{"compound": "nowackiite (Cu6Zn3As4S12)", "method": "r2SCAN meta-GGA", "E_f [eV/atom]": -0.43}
{"compound": "Ca2PtRhO6", "space_group": "C2/m", "method": "r2SCAN meta-GGA", "E_f [eV/atom]": -1.86}
{"compound": "Rh5Sn3", "space_group": "#193", "method": "r2SCAN meta-GGA", "E_f [eV/atom]": -0.29}
{"compound": "RaAlSiH", "space_group": "#186", "method": "r2SCANh", "E_f [eV/atom]": -0.43}
{"compound": "KFeO3", "space_group": "#221", "method": "r2SCAN meta-GGA", "E_f [eV/atom]": -1.30}
{"compound": "Li5ON", "space_group": "#187", "method": "r2SCAN meta-GGA", "E_f [eV/atom]": -0.96}
{"compound": "BeMnF4", "space_group": "#62", "method": "r2SCAN+U", "E_f [eV/atom]": -3.21}
{"compound": "Ca4PtO6", "space_group": "#167", "method": "r2SCAN+rVV10", "E_f [eV/atom]": -2.64}
{"compound": "KCaBe3F9", "space_group": "#188", "method": "r2SCAN0", "E_f [eV/atom]": -3.71}
{"compound": "Ag2Mn3O8", "space_group": "#5", "method": "r2SCAN+U", "E_f [eV/atom]": -1.31}
{"compound": "VCl2", "space_group": "Fd-3m", "method": "r2SCAN+rVV10", "E_f [eV/atom]": -1.77, "experiment": "VCl2 (P-3m1): formation enthalpy -452 kJ/mol (298 K)"}
{"compound": "Sr2GeS4", "space_group": "#4", "method": "r2SCAN+rVV10", "E_f [eV/atom]": -1.66}
{"compound": "Y2ZnGe", "space_group": "#26", "method": "r2SCAN meta-GGA", "E_f [eV/atom]": -0.74}
{"compound": "Li2WO4", "space_group": "#122", "method": "r2SCAN meta-GGA", "E_f [eV/atom]": -2.40, "experiment": "Li2WO4 (R-3): formation enthalpy -1603 kJ/mol, or -2.373 eV/atom"}
{"compound": "Li3Ga2H8(BH4)", "space_group": "C2", "method": "r2SCAN meta-GGA", "E_f [eV/atom]": -0.21}
{"compound": "Ba3CaRu2O9", "space_group": "P-3m1", "method": "r2SCAN meta-GGA", "E_f [eV/atom]": -2.38}